| compound | system | functional | remark | result |
|---|---|---|---|---|
| 2×1-reconstructed clean Si(001) surface at +1.5% biaxial in-plane strain | reaction SiHCl3(g) → SiHCl2* + Cl* (dissociative adsorption; the two halves go to the two atoms of one dimer) at whichever two nearby dimer atoms give the lowest path (bare Si and bare Si), 2.44 nm² surface cell | HSE06-D3(BJ)//r2SCAN+rVV10 | not checked against measurements | E_ads of the unreacted molecule (negative = bound) -0.52 eV; energy change on going from the separated reactants to the product -2.66 eV |
| OH-terminated amorphous SiO₂ (4.1 OH nm⁻²) | etch step (*O)SiF3 + FNO(g) → *ONO + SiF4(g) (FNO breaking the last Si-O back bond; once the site has reacted with 2 HF), reaction site: Si, initial bonds to F: 1.56, 1.57 and 1.57 Å, to O: 1.60 Å, bond broken: 1.60 Å, cell area: 1.45 nm² | r2SCAN+rVV10 | not checked against measurements; one patch of a glass that a learned potential made; one site of one small amorphous model; the surface is metastable, as it has a lower form | adsorption energy ΔE_ads of the unreacted species (more negative = more strongly bound) -0.45 eV; net energy change from isolated reactants to isolated products 0.03 eV; relative energy of the adsorbed product state (separated reactants = 0) -0.20 eV; desorption energy E_des of the volatile product 0.23 eV |
| clean Si(001)-(2×1) with one subsurface Ge atom just below the reaction site | reaction SiH4(g) → SiH3* + H* (dissociative adsorption) at the two atoms of one dimer (bare Si and bare Si), 2.36 nm² surface cell | HSE06-D3(BJ)//r2SCAN+rVV10 | not checked against measurements | E_ads of the unreacted molecule (negative = bound) -0.51 eV; energy change on going from the separated reactants to the product -2.34 eV |